Crystal & Space group & System & Method & Elastic strain energy [meV per atom] & Mean in-plane stress (negative in compression) [GPa] \\
\hline
Mg2Pb3S3Se2 & R-3m & +2% biaxial strain in the (10-10) plane & MACE-MPA-0 (machine-learned potential) & 5.141 & 1.657 \\
MgHgSn$_2$As$_3$P & No. 1 & under biaxial strain of +1.5% in the (001) plane & DFT (PBEsol) & 2.394 & 0.940 \\
stannite SnHgCu$_{2}$Te$_{4}$ & - & +2.25% biaxial strain in the (001) plane & PET-MAD-S 1.6 (machine-learned potential) & 4.622 & 1.091 \\
Co$_2$PtNiAlSi & No. 24 & under biaxial strain of -0.5% in the (100) plane & PET-OMAD-S (machine-learned potential) & 0.499 & -1.221 \\